{"formula": "ThTe3", "sg": "P21/m", "xc": "r2SCAN+rVV10 with independent particles and G0W0's gap, where absorption reaches 1 per μm", "remark": "by direct transitions alone, 0.16 eV above the indirect gap", "photon energy at which absorption reaches 1 per μm [eV]": 1.44}
{"formula": "WMoS4", "sg": "Pmm2", "xc": "r2SCAN+D4 with independent particles and r2SCAN+D4's gap, where absorption reaches 1 per μm", "remark": "by direct transitions alone, 0.48 eV above the indirect gap", "photon energy at which absorption reaches 1 per μm [eV]": 1.84}
{"formula": "Ca2PI", "sg": "R-3m", "xc": "r2SCAN+rVV10 with independent particles and HSE06's gap, where absorption reaches 1 per μm", "remark": "by direct transitions alone, 0.33 eV above the indirect gap", "photon energy at which absorption reaches 1 per μm [eV]": 2.69}
{"formula": "Na4TiS4", "sg": "Pnma", "xc": "r2SCAN+rVV10 with independent particles and HSE06's gap, where absorption reaches 1 per μm", "photon energy at which absorption reaches 1 per μm [eV]": 3.74}